CuAu-I ordered InGaAs2 [P-4m2] by r2SCAN+rVV10 → lowest frequency by r2SCAN with dispersion forces among the optical phonons at the zone's centre and the waves that double the cell 45 cm⁻¹
Ag₄Ge₂HgS₇ [Cc, monoclinic] by r2SCAN+rVV10 → lowest frequency by r2SCAN with dispersion forces among the optical phonons at the zone's centre and the waves that double the cell 17 cm⁻¹